Computed values

r²SCAN+rVV10 gives Ca2TeSe (Fd-3m) an atomic volume of 28.8 Å³/atom.

r2SCAN predicts that the Pd7Te3(11-2) surface (C2/m) has a work function φ of 4.72 eV.

HSE06 predicts that KNa13Ra7Ba14Hg7As14S14 (P3) has a computed minimum direct band gap of 1.73 eV.

r2SCAN gives the (001) surface of Mn5Sc3Ti4O16 (Pm) (remark: may be polar) a surface formation energy of 1.20 J/m2.

r²SCAN+rVV10 gives SrCu2TiS4 (P2221) a magnetic moment per atom of 0.00 μ_B/atom.

r2SCAN predicts that the ScTi6Ru7(10-11) surface (R-3) has a work function φ of 3.56 eV.

r²SCAN+rVV10 gives Li4HgCdSn2S8 (P-42m) a B0 of 43 GPa.

r2SCAN gives Ni3Pt7B (P3m1) a B0 of 231 GPa.

r²SCAN+rVV10 predicts that BeGaAsTe (Pmm2) has a magnetic moment per atom of 0.00 μ_B/atom.

r2SCAN predicts that Ba4Zr4Al14Te (P2/m) has a mean surface energy of the equilibrium morphology of 0.60 J/m2, a fractional area of the dominant set of symmetry-equivalent faces on the Wulff polyhedron of 51 %, an equilibrium crystal shape (ECS) flatness of 2.3, an elongation of the Wulff shape of 1.03, an equilibrium crystal shape (ECS) sphericity Ψ of 0.81 and a 5 nm particle formation energy of -0.363 eV/atom.

DD-r²SCANH with spin-orbit coupling predicts that GeSi5C6 (P3m1) has a difference between the lowest direct and fundamental band gaps (E_dir − Eg) in DD-r2SCANH of 1.51 eV.

r2SCAN predicts that TmPt9Bi2 (P-3m1) has an E_f of -0.38 eV/atom.

HSEsol gives Mg12Cd5GaSe6S12 (Cm) an E_f of -1.24 eV/atom.

r²SCAN+rVV10 gives CuAl3PN5 (P-421m) an atomic volume of 10.0 Å³/atom.

r2SCAN gives Pt3Te8 (R-3) a density of 9.25 g/cc, a decomposition energy (negative if stable) of 97 meV/atom, a cohesive energy of 3.45 eV/atom and a density of states at the Fermi energy of 0.29 per eV per atom.

r2SCAN predicts that Ni5Pt3 (P2/m) has a magnetic moment per atom of 0.65 μ_B/atom.